Calculated properties

## Ni(HSeO3)2·4H2O (No. 15)
r2SCAN+U+rVV10 shifted to the HSE06 gap results
E_onset (direct absorption, α = 1/μm): 5.86 eV
theoretical absorption edge offset above Eg: 0.06 eV
E_onset (direct absorption, α = 10/μm): 6.34 eV
α at 589 nm (direct transitions only): 0.00 per μm
ideal solar cell efficiency η (thickness L = 0.5 μm, direct absorption): 0.0 %

## C3H7ClOSn (P21/c)
r2SCAN+rVV10 shifted to the HSE06 gap results
E_onset (direct absorption, α = 1/μm): 4.35 eV
theoretical absorption edge offset above Eg: 0.24 eV
E_onset (direct absorption, α = 10/μm): 4.58 eV
α at 589 nm (direct transitions only): 0.00 per μm
ideal solar cell efficiency η (thickness L = 0.5 μm, direct absorption): 0.0 %

## Cs2TiF6 (P-3m1)
r2SCAN shifted to the HSE06 gap results
E_onset (direct absorption, α = 1/μm): 7.23 eV
theoretical absorption edge offset above Eg: 0.02 eV
E_onset (direct absorption, α = 10/μm): 7.43 eV
α at 589 nm (direct transitions only): 0.00 per μm
ideal solar cell efficiency η (thickness L = 0.5 μm, direct absorption): 0.0 %

## BBe2FO3 (No. 167)
r2SCAN shifted to the HSE06 gap results
E_onset (direct absorption, α = 1/μm): 9.04 eV
theoretical absorption edge offset above Eg: 0.88 eV
E_onset (direct absorption, α = 10/μm): 10.11 eV
α at 589 nm (direct transitions only): 0.00 per μm
ideal solar cell efficiency η (thickness L = 0.5 μm, direct absorption): 0.0 %

## ClCsF6 (No. 166)
r2SCAN shifted to the HSE06 gap results
E_onset (direct absorption, α = 1/μm): 4.54 eV
theoretical absorption edge offset above Eg: 0.15 eV
E_onset (direct absorption, α = 10/μm): 4.54 eV
α at 589 nm (direct transitions only): 0.00 per μm
ideal solar cell efficiency η (thickness L = 0.5 μm, direct absorption): 0.0 %

## FeMn3O16P4 (No. 6)
r2SCAN+U shifted to the HSE06 gap results
E_onset (direct absorption, α = 1/μm): 2.81 eV
theoretical absorption edge offset above Eg: 0.04 eV
E_onset (direct absorption, α = 10/μm): 3.13 eV
α at 589 nm (direct transitions only): 0.00 per μm
ideal solar cell efficiency η (thickness L = 0.5 μm, direct absorption): 6.0 %

## Cl4HV (No. 15)
r2SCAN+U+rVV10 shifted to the HSE06 gap results
E_onset (direct absorption, α = 1/μm): 2.79 eV
theoretical absorption edge offset above Eg: 0.00 eV
E_onset (direct absorption, α = 10/μm): 4.06 eV
α at 589 nm (direct transitions only): 0.00 per μm
ideal solar cell efficiency η (thickness L = 0.5 μm, direct absorption): 5.7 %

## Cs6SF4 (Cmcm)
r2SCAN+rVV10 shifted to the HSE06 gap results
E_onset (direct absorption, α = 1/μm): 3.58 eV
theoretical absorption edge offset above Eg: 0.39 eV
E_onset (direct absorption, α = 10/μm): 4.03 eV
α at 589 nm (direct transitions only): 0.00 per μm
ideal solar cell efficiency η (thickness L = 0.5 μm, direct absorption): 1.5 %